With r2SCAN with HSE06 band edges, we obtain for O-site Cl in 2H-copper indium oxide a transition level above valence band (+1/0) of 1.58 eV and a transition level below conduction band (+1/0) of 0.10 eV.

Calculations on N vacancy in PtO2N2 [R-3m] with DD-RSH-CAM yield a transition level above valence band (+1/0) of 0.96 eV and a transition level below conduction band (+1/0) of 3.79 eV.

With r2SCAN with HSE06 band edges, we obtain for a Sn antisite on the S site in olivine-type Mg₂SnS₄ (Wyckoff position 8d at (0.17, 0.5, 0.24)) a transition level above valence band (+3/+2) of 0.76 eV and a transition level below conduction band (+3/+2) of 2.48 eV.

Calculations on Ga-site Mg in cubic InGa₇As₈ [No. 216] (4b (0.5, 0.5, 0.5)) with r2SCAN with HSE06 band edges yield a transition level above valence band (0/-1) of 0.03 eV and a transition level below conduction band (0/-1) of 1.02 eV.